Formula & System & Theory & Remark & log10 of the equilibrium site occupancy (fraction of sites) by the intact molecule at 250 °C, neglecting reactions \\
\hline
a-HfO2 with 6.7 F/nm² & MoO2Cl2 adsorbed, 1.19 nm² supercell, gas pressure 10 Pa & transition-state theory on rev-vdW-DF2//r²SCAN+rVV10 & not checked against measurements; includes a rearrangement of the surface; one patch of a glass that a learned potential made; the slab has a lower form & -3.9 \\
pristine Ru(0001) & tris(tert-butoxy)(hydroxy)silane adsorbed on a full inhibitor layer of butanethiol (bound by BuSH → C4H9S* + ½ H2; 5.7 per nm²), 1.57 nm² supercell, gas pressure 10 Pa & transition-state theory on r²SCAN+rVV10 & not checked against measurements; with estimated vibrations & -9.4 \\